Formula  Symmetry  Case  expt.  Theory  Remark  Result
Hg2In  I4/mmm  (100) surface, 9.2 Å film  -  optB88-vdW  -  density of states within about 0.2 eV of the Fermi level 0.366 states/eV per atom
Al6As4SbP  Cm, no. 8  (010) facet, 6.1 Å film  -  DFT (LDA)  -  ionization energy 5.22 eV
PbCsBrCl2 perovskite  P4/mmm, no. 123  -  -  PET-OMAD-S (machine-learned potential)  -  volume 37.1 Å³/atom
ScAlN2  Cm  (010) surface, 5.1 Å film  -  DFT-PBEsol  -  electron affinity 2.13 eV
ZnAl2O4 spinel  Fd-3m  -  formation enthalpy -493.6 kcal/mol (gahnite, 298 K)  RPBE  -  energy of formation -2.44 eV/atom
Ga2SbP  P-4m2  -  -  DFT-PBEsol  -  lattice constant a 4.074 Å; lattice constant c 5.794 Å
ordered Al0.5Ga0.5As  P-4m2, no. 115  (100) facet, 6.1 Å film  -  DFT-PBE  -  electron affinity 4.85 eV
ordered CrI0.5Br2.5  -  nanosheet  -  DFT-r2SCAN  doubtful  electron affinity 4.64 eV